DFT results

1. the gas-phase reaction TiCp(NMe2)3 + NH3 → Ti(NH2)(NMe2)3 + CpH: transition-state theory on ωB97M(2)//PBE0-D3(BJ) (remark: not checked against measurements; the barrier from the reactants' complex may be much higher) log10 of the rate per molecule in s⁻¹ under 100 Pa of the co-reactant (200 °C) -12.6, log10 of the rate per molecule in s⁻¹ under 100 Pa of the co-reactant (300 °C) -9.9, log10 of the rate per molecule in s⁻¹ under 100 Pa of the co-reactant (400 °C) -8.0
2. β-silicon nitride, complex formed by a C dopant on a N site and a C dopant on a N site, charge -1, spin 1/2, on the N site with 3 Si at a mean 1.73 Å and the N site with 3 Si at a mean 1.73 Å, about C3h symmetry, nucleus: N with 3 Si at 1.74 Å, 3.0 Å from the atom with the most spin, mean of 2 alike: r²SCAN on HSE06 geometries (remark: this charge is never the stable one; in a test radical the isotropic part was over 25% off the all-electron value) isotropic ¹⁴N hyperfine coupling a 4.15 MHz, axial ¹⁴N hyperfine coupling b (A∥ = a + 2b) 1.53 MHz
3. O loss from GeOI2⁺ to give GeI2⁺ in the gas phase: ωB97M-V//ωB97X-D3(BJ) (remark: not checked against measurements) dissociation energy at 0 K 2.92 eV
4. Al(CH3)3* → Al(CH3)2* + CH3* on Al/Ni-terminated NiAl(110): rev-vdW-DF2 (remark: this method puts whole depositions too far uphill) reaction energy (each species adsorbed separately) -0.11 eV
5. aqueous ligand substitution [VF5(H2O)] + F⁻ → [VF6]⁻ + H2O: r²SCAN-D4/SMD//B3LYP-D4 with no outer waters (remark: the same calculation in ωB97M-V/SMD missed its lab check; the method's mean absolute error on like measurements is 8.8 log units) log10 of the binding constant at 25 °C 25.4
6. zinc-blende gallium(III) arsenide (space group F-43m), Ni dopant on a Ga site, overall spin moment 2 μB when the defect charge is -1, 1 μB when it is -2: DFT-HSE06 transition level above valence band (-1/-2) 1.26 eV, transition level below conduction band (-1/-2) 0.09 eV [experiment: GaAs (F-43m): defect level above the valence band 0.2 eV (for Ni, acceptor, Ni2+/Ni3+ level, Ga site, Hall effect and photoionization), defect level below the conduction band 0.4 eV (for Ni, second acceptor, substitutional, listed for 0 K, DLTS)]
7. one chlorine atom incorporated on the aluminum sublattice of Al3Sc at 4.9 Å below the Al/Sc-terminated (111) face: r²SCAN+rVV10 on rescaled rev-vdW-DF2 geometries (remark: the same calculation in rev-vdW-DF2 missed its lab check on pure metals) substitution energy (Cl taken from gaseous HCl minus ½ H2, Al returned to solid Al) 1.85 eV
8. fourth intermediate in the aqueous cleavage of the Ge-O bond of GeCl3-OGeH3 (a cluster model of GeO2) by H2O2 (keeping its O-O bond), 3 further explicit waters, etchant at 1 mol/L, associative path; at this point: adduct: B3LYP-D4/C-PCM Ge-O distance (bond to the leaving group) 1.959 Å
9. Rh(111) slab with a single Ag-for-Rh substitution at 2.2 Å depth: rev-vdW-DF2 height of Ag above the clean surface's top atoms -2.16 Å, displacement of Ag from the lattice site 0.00 Å, distance from Ag to the nearest Rh 2.72 Å, Bader charge of Ag 0.06 e, largest displacement of a host atom 0.06 Å
10. layer of adsorbed OH on β-Mo2N(001) with mixed Mo/N termination, simulation cell of 1.08 nm² in the surface plane: RPBE//rev-vdW-DF2 (remark: not checked against measurements) mean formation energy per adsorbate (0.9 per nm², against H2O(g) and H2(g)) -0.53 eV, mean formation energy per adsorbate (3.7 per nm², against H2O(g) and H2(g)) -0.75 eV, mean formation energy per adsorbate (5.6 per nm², against H2O(g) and H2(g)) -0.72 eV, mean formation energy per adsorbate (7.4 per nm², against H2O(g) and H2(g)) -0.69 eV, mean formation energy per adsorbate (9.3 per nm², against H2O(g) and H2(g)) -0.68 eV, mean formation energy per adsorbate (11.1 per nm², against H2O(g) and H2(g)) -0.62 eV
11. yttrium-doped In2O3 (Ia-3) containing 9.5×10²⁰ cm⁻³ of substitutional Y_In (3.12% of that sublattice), neutral dopant in a periodic supercell, site coordinated by 6 O, undoped r2SCAN lattice parameters, site symmetry 2, without SOC: HSE06 on r²SCAN geometries (remark: not checked against measurements; another form is close in energy, and other methods may prefer it) dopant scattering potential for electrons (rms matrix element times cell volume, between states 0.62 Å⁻¹ apart and 1.21 eV from the band edge) 51 eV Å³
12. clean Co(0001) surface, surface Co atom (bonded to 9 Co, and to Hf of the adsorbate; 0.1 Å below the adsorbate-free surface's top heavy atom) beside the adsorbed product of the step HfCl4 → HfCl3* + Cl*, θ = 1.19 nm⁻²: r²SCAN ΔSCF on r²SCAN+rVV10 geometries (remark: its lab check passed, but had no case like this; its calibration, in a metal, may not carry over; the product may have lower forms; about the mean of a spin-split line) core-level Co 2p3/2 binding energy (from the Fermi level, calibrated to one measured line) 778.53 eV
13. methylated amorphous SiO2 (a model of SiOCH), with 2.8 Si-CH3 and 1.4 OH per nm², reaction O-H* + RuCpEt(CO)2 → O-Ru(C5H5)(CO)2* + C2H6 (RuCpEt(CO)2 = dicarbonyl(cyclopentadienyl)(ethyl)ruthenium) at a full inhibitor layer of bis(dimethylamino)dimethylsilane (bound by SiMe2(NMe2)2 + H* → SiC4H12N* + C2H7N; 0.7 per nm²), 1.45 nm² cell: r²SCAN+rVV10 (remark: an unconfirmed saddle; one patch of a glass that a learned potential made; the slab may have a lower form) Bader charge of the reacting O atom at the transition state -1.57 e, Bader charge of the reacting H atom at the transition state 0.23 e, Bader charge of the reacting Ru atom at the transition state 0.92 e, Bader charge of the reacting C atom at the transition state -0.19 e
14. amorphous InGaZnO4, Ga atom (neighbours O at 1.88, 1.90, 1.95 and 2.01 Å; H at 1.67 Å; nearest metal In at 2.95 Å; 1.67 Å from the defect) at an O vacancy holding two H (charge 0; as two H on metals; the missing O was bonded to 2 In, 1 Ga and 1 Zn; nearest metals Ga at 2.1 Å, In at 2.2 Å, Zn at 2.3 Å, In at 2.5 Å and Zn at 3.2 Å): LAK on r²SCAN geometries (remark: such values missed their lab check; a learned potential made the glass; the sign means little, as η is near 1) quadrupole coupling C_Q of ⁷¹Ga 8.3 MHz, field-gradient asymmetry η 0.95
15. reaction IrCp(CO)2(g) + 29/2 H2O2(g) → Ir(s) + 7 CO2(g) + 17 H2O(g): RPBE//rev-vdW-DF2 (remark: this method missed its lab check, putting depositions too far uphill) electronic reaction energy -47.20 eV, reaction free energy with each gas at 1 bar (200 °C) -52.68 eV, reaction free energy with each gas at 1 bar (300 °C) -53.77 eV, reaction free energy with each gas at 1 bar (400 °C) -54.83 eV
16. the reaction Ti(NH2)Br* → Ti(NH2)* + Br* on N/Ti-terminated TiN(100): optB88-vdW//rev-vdW-DF2 (remark: this method puts whole depositions too far uphill) reaction energy (each species adsorbed separately) 1.51 eV
17. H2O* + Br* → HBr* + OH* on Mo(321): r²SCAN+rVV10//rev-vdW-DF2 (remark: not checked against measurements) reaction energy (each species adsorbed separately) 1.08 eV
18. reaction 3 Rh(CH2CHCH2)3(g) + 8 SiH2I2(g) → Rh3Si4(s) + 4 SiI4(g) + 9 CH3CHCH2(g) + 7/2 H2(g): optB88-vdW//rev-vdW-DF2 (remark: this method missed its lab check, putting depositions too far uphill) electronic reaction energy -10.93 eV, reaction free energy with each gas at 1 bar (200 °C) -14.26 eV, reaction free energy with each gas at 1 bar (300 °C) -15.03 eV, reaction free energy with each gas at 1 bar (400 °C) -15.79 eV
19. Mg-Ta co-doped wurtzite AlN with 16.7% Mg and 8.33% Ta on the cation sites, (0001)-oriented film at -2% biaxial strain, single Al36Mg8Ta4N48 special quasirandom structure, monodomain: DFT-PBEsol (remark: not checked against measurements) piezoelectric constant e33 1.41 C/m², piezoelectric constant e31 -0.70 C/m², piezoelectric constant e15 -0.44 C/m², piezoelectric constant e31,f of a clamped film -1.21 C/m²
20. otherwise uncovered Si(001)-2×1 surface, one P atom buried just below the reacting site, reaction Cl* + H* → HCl(g) (recombinative desorption) at the two atoms of one dimer (Si-Cl and Si-H), 2.36 nm² slab cell: r²SCAN+rVV10 (remark: not checked against measurements) reaction energy (to the separated products) 2.98 eV
21. a-InGaO (In:Ga = 2:1), Ga atom (bonded to 4 O; 3.43 Å from the defect) at an O vacancy (charge +2; the missing O was bonded to 2 In and 2 Ga; nearest metals Ga at 2.2 Å, In at 2.6 Å, In at 2.7 Å, Ga at 2.7 Å and Ga at 3.4 Å): DFT-r2SCAN (remark: not checked against measurements; a learned potential made the glass; without the cell's charged background, about 0.2 eV higher per unit of positive charge; with the core hole its sign may differ) initial-state Ga 1s binding-energy shift (relative to its element's mean in the defect-free film) -0.05 eV, initial-state Ga 1s binding-energy shift (relative to the same atom without the defect) 0.12 eV
22. gas-phase dissociation SiCpH2⁺ → SiH2 + Cp⁺: ωB97M-V//ωB97X-D3(BJ) (remark: not checked against measurements) dissociation energy at 0 K 4.22 eV
23. a-InZnO (In:Zn = 1:5), In atom (bonded to 5 O at 2.09 to 2.22 Å), undefected host, quenched structure no. 2: HSE06 on r²SCAN geometries (remark: such values missed their lab check, which had only other elements; a learned potential made the glass) quadrupole coupling C_Q of ¹¹⁵In 134 MHz
24. a-InZnO (In:Zn = 1:3), O atom (bonded to 4 Zn at 1.94 to 1.98 Å), undefected host, quenched structure no. 1: DFT-r2SCAN (remark: such values missed their lab check; a learned potential made the glass) quadrupole coupling C_Q of ¹⁷O 3.02 MHz, field-gradient asymmetry η 0.48
25. a-Ga2O3 containing one V_O, mean across sites, E_F at CBM, reservoir ½O2: DD-PBE0 (remark: a learned potential made the glass; not checked against measurements) formation energy (charge +2) 6.23 eV, formation energy (charge 0) 4.03 eV
26. L12 NbRu3: DFT-HSE06 (remark: not checked against measurements; this method has a lower state, which isn't used) product ρλ of resistivity and mean free path (constant mean free path) 4.91 ×10⁻¹⁶ Ω m²
27. Ge(100)-(2×1) with two H atoms per dimer, one at each end, O atom (in ClMoO2; bonded to Mo; one of 2 alike) of the adsorbed product of the step Ge-H* + MoO2Cl2 → Ge-MoO2Cl* + HCl, θ = 0.78 nm⁻²: HSE06 ΔSCF on r²SCAN+rVV10 geometries (remark: not checked against measurements; the product may have lower forms; less sure, as electrons probably drifted into a level that the hole pulls down) core-level O 1s binding-energy shift (relative to O bonded to Mo in gaseous MoO2Cl2) -3.38 eV
28. silicon-I, complex formed by a native Si interstitial and a Ge substitutional, charge +1, spin 1/2, about Cs symmetry, nucleus: Si with 4 Si at 2.35 to 2.46 Å and 1 Ge at 2.43 Å, 2.42 Å from the atom with the most spin: DFT-HSE06 (remark: this charge is never the stable one; the isotropic part lacks core polarization) principal ²⁹Si hyperfine value (smallest in size) -40.8 MHz, principal ²⁹Si hyperfine value (middle in size) -41.8 MHz, principal ²⁹Si hyperfine value (largest in size) -49.0 MHz
29. •Si≡Si_2O centre near the interface of Si(001)/SiO2/Al:HfO2, 0.6 Å beneath the top (001) surface of Si in contact with SiO2, interface 1: DFT-HSE06 (remark: one site in one model; this method failed its lab check) effective correlation energy U (charge 0) 0.89 eV
30. AuAl (space group P21/m), interstitial Au, cell with β = 92°: RPBE + defect scattering theory (remark: not checked against measurements) residual resistivity in the dilute limit (averaged over directions) 9.85 μΩ cm per at.%
31. OH⁻-mediated Si–N bond breaking in the Si(NH2)2(OH)-NHSiH3 cluster model of silicon nitride in water, 1 further explicit water, etchant at 1 mol/L, associative path: DLPNO-CCSD(T)/CBS//B3LYP-D4 plus ωB97M-V/SMD solvation (remark: this method missed its lab check; with so few waters the separated reactants lie too high, so the etchant seems too reactive; ωB97M-V's Si-N barriers are far below those from measured etch rates) Gibbs energy barrier at 25 °C (largest rise from the reactants or any minimum reached first) 54.5 kJ/mol, log10 of the Eyring rate per bond in s⁻¹ (25 °C, 1 mol/L of etchant) 3.3
32. the gas-phase reaction Ti(iBu)Cl3 → TiHCl3 + Me2C=CH2: CCSD(T)//PBE0-D3(BJ) (remark: not checked against measurements) reaction enthalpy at 298 K 133.0 kJ/mol